bare monoclinic-phase ZrO2 (-111) substrate, Cl atom (in Cl3Ti; bonded to Ti, and to 2 Zr of the surface) of the adsorbed product of the step TiCl3* → TiCl2* + Cl* (earlier: TiCl4 dissociates at its bond to Cl), surface coverage 0.75 nm⁻² / r²SCAN ΔSCF on r²SCAN+rVV10 geometries (remark: not checked against measurements; the product may have lower forms) / core-level Cl 2p3/2 binding-energy shift (relative to Cl bonded to Ti in gaseous TiCl4): -2.50 eV / initial-state part of the Cl 2p3/2 shift (relative to Cl bonded to Ti in gaseous TiCl4): -1.25 eV / final-state (screening) part of the Cl 2p3/2 shift (relative to Cl bonded to Ti in gaseous TiCl4): -1.25 eV